Co<sub>3</sub>Cu<sub>2</sub>Be<sub>2</sub>Al<sub>2</sub> [I4/mmm] / phonons alone in PBEsol, at 300 K / mean free path of electrons at 300 K: 34.2 nm
antimony tribromide [P6<sub>3</sub>/mcm] / r2SCAN+rVV10 / calculated least direct gap: 3.09 eV
LaZn<sub>2</sub>Si<sub>2</sub> [I4/mmm] / DFT (r2SCAN) / phonon-limited resistivity at 300 K along the best direction in r2SCAN: 12.62 μΩ cm / ratio of the highest to the lowest resistivity by direction in r2SCAN: 2.46 / phonon-limited resistivity at 77 K by Ziman's formula in r2SCAN: 3.39 μΩ cm / rise of the phonon-limited resistivity with temperature at 300 K in r2SCAN: 0.367 % per K / Drude lifetime of the electrons at 300 K in r2SCAN: 8.3 fs / plasma energy in r2SCAN: 5.32 eV
Cs<sub>2</sub>AgAlI<sub>6</sub> [Fm-3m] / r2SCAN+rVV10 / formation energy: -1.06 eV/atom
Cd(NO<sub>3</sub>)Br [P2<sub>1</sub>] / r2SCAN+rVV10 / energy above competing phases: 39 meV/atom
K2OsO2(OH)4 [I4/mmm] / r2SCAN+rVV10 / depth of the polar well: 0.0 meV per atom / barrier to reversing the polarisation: 0.0 meV per atom
CuMo<sub>3</sub>Te<sub>3</sub>I [P-1] / hybrid DFT (HSE06) / calculated least direct gap: 1.53 eV
MoZnAl<sub>2</sub> [I4/mmm] / isotropic Eliashberg theory in r2SCAN / superconducting temperature by isotropic Eliashberg theory in r2SCAN: 0.6 K
LiBaAs [P63/mmc] / r2SCAN+rVV10 with independent particles and HSE06's gap, where absorption reaches 1 per μm / photon energy at which absorption reaches 1 per μm: 1.58 eV
LiMgCd<sub>2</sub> [I4/mmm] / r2SCAN, from the optical spectrum / plasma energy of the free electrons: 7.63 eV
cobaltite (cobalt sulfarsenide) / r2SCAN, of the electrons alone / refractive index: 4.307 / birefringence: 0.022
monoclinic Ag4TeSeS6 [Cm] / DFT (r2SCAN) / volume: 23.2 Å³/atom
CsLuO2 [I-42d] / HSE06, on the structure from r2SCAN / electronic permittivity in HSE06: 3.00
Sb<sub>2</sub>Se<sub>2</sub>S [R-3m] / DFT (r2SCAN) / net magnetic moment: 0.00 μB/atom
Th<sub>5</sub>IrTe<sub>4</sub> [C2/m] / r2SCAN+rVV10 / share of sunlight that a flat surface absorbs: 52 % / ratio of the second-greatest to the greatest of the three principal plasma energies: 0.78 / mean absorption of a small sphere in water from 400 to 700 nm: 17.7 μm² per μm³
Na<sub>3</sub>Hg<sub>6</sub>Sn<sub>4</sub>F<sub>23</sub> [P1] / r2SCAN with independent particles and HSE06's gap, at long wavelengths / long-wave birefringence by independent particles: 0.429 / long-wave refractive index by independent particles: 1.78